DFT results

compound & case & functional & remark & E_th (thermochemical, 0 K) [eV] \\
\hline
electron-induced dipolar dissociation of gaseous IrF3(NH2) into F⁻ and IrF2(NH2)⁺ & - & B2GP-PLYP-D3(BJ)//ωB97X-D3(BJ) & not checked against measurements; spin-contaminated & 9.21 \\
gas-phase dissociative electron attachment e⁻ + AlH(OSiMe3) → AlH⁻ + OSiMe3 & - & B2GP-PLYP-D3(BJ)//ωB97X-D3(BJ) & not checked against measurements & 4.29 \\
electron-induced dipolar dissociation of gaseous SOBr into Br⁻ and SO⁺ & - & ωB97M-V//ωB97X-D3(BJ) & not checked against measurements & 8.80 \\
dissociative electron ionisation of an isolated CoO(OH)2 molecule giving neutral Co(OH)2, O⁺ and 2 outgoing electrons & - & r²SCAN-D4//ωB97X-D3(BJ) & not checked against measurements & 17.16 \\
gas-phase dissociative ionization e⁻ + PPhCl2 → PPhCl + Cl⁺ + 2 e⁻ & - & ωB97M-V//ωB97X-D3(BJ) & not checked against measurements & 16.33 \\
the gas-phase dissociative electron attachment e⁻ + GeCl3(NEt2) → GeCl2(NEt2)⁻ + Cl & - & r²SCAN-D4//ωB97X-D3(BJ) & not checked against measurements & 0.78 \\
OH⁻ formation from gaseous Bi(OH)2 by electron-induced ion-pair dissociation, leaving Bi(OH)⁺ & - & r²SCAN-D4//ωB97X-D3(BJ) & not checked against measurements & 8.96 \\
the gas-phase dissociative electron attachment e⁻ + GaMe(NH3) → Ga(NH3) + CH3⁻ & - & PBE0-D3(BJ)//ωB97X-D3(BJ) & not checked against measurements & 2.61 \\
the gas-phase dissociative electron attachment e⁻ + TiMeF2 → TiF2 + CH3⁻ & - & r²SCAN-D4//ωB97X-D3(BJ) & not checked against measurements & 2.82 \\
gas-phase dissociative ionization e⁻ + SiF3(SMe) → SiF2(SMe)⁺ + F + 2 e⁻ & - & CCSD(T)//ωB97X-D3(BJ) & not checked against measurements & 14.44 \\
gas-phase dissociative electron attachment e⁻ + MoCp(NH2) → MoCp + NH2⁻ & - & CCSD(T)//ωB97X-D3(BJ) & not checked against measurements & 3.66 \\
gas-phase dissociative ionization e⁻ + CF2=CFCH=CH2 → CH2CHCCF2⁺ + F + 2 e⁻ & parent molecule: 1,1,2-trifluoro-1,3-butadiene & B2GP-PLYP-D3(BJ)//ωB97X-D3(BJ) & this method's mean absolute error is over its lab check's limit & 13.29 \\
the gas-phase dissociative ionization e⁻ + SiH(CF3) → SiH⁺ + CF3 + 2 e⁻ & - & B2GP-PLYP-D3(BJ)//ωB97X-D3(BJ) & not checked against measurements & 10.80 \\
gas-phase DEA channel CHF2OCH3 + e⁻ → CH3OCHF⁻ (rearranged) + F & parent molecule: difluoromethyl methyl ether & ωB97M-V//ωB97X-D3(BJ) & not checked against measurements & 2.35 \\
gas-phase dissociative electron attachment e⁻ + SnMe(NH2)2 → Sn(NH2)2⁻ + CH3 & - & r²SCAN-D4//ωB97X-D3(BJ) & not checked against measurements & 0.63 \\
gas-phase ion-pair formation e⁻ + IrCp(CO)(SMe2) → IrCp(CO)⁻ + Me2S⁺ + e⁻ & - & ωB97M-V//ωB97X-D3(BJ) & not checked against measurements & 9.14 \\